Computed values

We ran r²SCAN on Al on B's site in cubic BAs [F-43m] (neutral) and found that its Al off-site displacement Δr is 0.00 Å.